When Ca5Pt2Ge2 (space group Cmce) is calculated with DFT-HSE06, the computed band gap is 0.00 eV. We ran DFT-HSE06 on In2Ga8As9P (space group P1) and found that its computed band gap is 1.33 eV. When NaIrS2 (space group R-3m) is calculated with DFT-HSE06, the computed band gap is 2.17 eV. We ran HSE06+D3 on Hg2CdSeS2 (space group Cmc2_1) and found that its computed band gap is 0.88 eV.